Rb2PaF7 (C2/c) by r²SCAN -> maximum phonon frequency 543 cm⁻¹, mean phonon frequency 216 cm⁻¹, Debye temperature from the mean lattice vibrational frequency 414 K, largest phonon band gap 19 cm⁻¹, ZPE 40.1 meV/atom, specific isochoric heat capacity cv at T = 298 K 0.416 J/(g K)
alpha-Ni2P2O7 (P21/c) by r²SCAN+U -> maximum phonon frequency 1240 cm⁻¹, maximum ωLO(Γ) 1240 cm⁻¹, mean phonon frequency 498 cm⁻¹, Debye temperature from the mean lattice vibrational frequency 955 K, largest phonon band gap 192 cm⁻¹, ZPE 92.6 meV/atom
YRhB₄ (Pbam) by r²SCAN -> maximum phonon frequency 883 cm⁻¹, mean phonon frequency 449 cm⁻¹, Debye temperature from the mean lattice vibrational frequency 862 K, largest phonon band gap 58 cm⁻¹, ZPE 83.6 meV/atom, specific isochoric heat capacity cv at T = 298 K 0.430 J/(g K)
Ba3Sc2WO9 (P-3m1) by r²SCAN -> maximum phonon frequency 819 cm⁻¹, mean phonon frequency 306 cm⁻¹, Debye temperature from the mean lattice vibrational frequency 588 K, largest phonon band gap 132 cm⁻¹, ZPE 57.0 meV/atom, specific isochoric heat capacity cv at T = 298 K 0.366 J/(g K)
calcium hexaborate (P2₁/c) by r²SCAN -> maximum phonon frequency 1525 cm⁻¹, maximum ωLO(Γ) 1520 cm⁻¹, mean phonon frequency 674 cm⁻¹, Debye temperature from the mean lattice vibrational frequency 1294 K, largest phonon band gap 91 cm⁻¹, ZPE 125.4 meV/atom
KBe₂B₃O₇ (C2/c) by r²SCAN -> maximum phonon frequency 1548 cm⁻¹, maximum ωLO(Γ) 1528 cm⁻¹, mean phonon frequency 624 cm⁻¹, Debye temperature from the mean lattice vibrational frequency 1196 K, largest phonon band gap 87 cm⁻¹, ZPE 116.0 meV/atom
caesium dichloroiodide (R-3m) by r²SCAN+rVV10 -> maximum phonon frequency 294 cm⁻¹, maximum ωLO(Γ) 294 cm⁻¹, mean phonon frequency 106 cm⁻¹, Debye temperature from the mean lattice vibrational frequency 202 K, largest phonon band gap 78 cm⁻¹, ZPE 19.6 meV/atom
YAlSe3 (Cmc21) by r²SCAN+rVV10 -> maximum phonon frequency 426 cm⁻¹, maximum ωLO(Γ) 426 cm⁻¹, mean phonon frequency 172 cm⁻¹, Debye temperature from the mean lattice vibrational frequency 330 K, largest phonon band gap 50 cm⁻¹, ZPE 32.0 meV/atom
barium trisulfide (P2₁2₁2) by r²SCAN+rVV10 -> maximum phonon frequency 463 cm⁻¹, maximum ωLO(Γ) 463 cm⁻¹, mean phonon frequency 182 cm⁻¹, Debye temperature from the mean lattice vibrational frequency 349 K, largest phonon band gap 171 cm⁻¹, ZPE 33.8 meV/atom
Na2Ti3Cl8 (C2/m) by r²SCAN+U -> maximum phonon frequency 308 cm⁻¹, maximum ωLO(Γ) 308 cm⁻¹, mean phonon frequency 169 cm⁻¹, Debye temperature from the mean lattice vibrational frequency 324 K, largest phonon band gap 0 cm⁻¹, ZPE 31.4 meV/atom
Ag₂ZnSnTe₂S₂ (Fmm2) by r²SCAN+rVV10 (remark: may be too low, without LO-TO splitting) -> maximum phonon frequency 304 cm⁻¹
Bi₃InTe₆ (R3m) by r²SCAN+rVV10 -> maximum phonon frequency 155 cm⁻¹, maximum ωLO(Γ) 155 cm⁻¹, mean phonon frequency 85 cm⁻¹, Debye temperature from the mean lattice vibrational frequency 163 K, largest phonon band gap 0 cm⁻¹, ZPE 15.8 meV/atom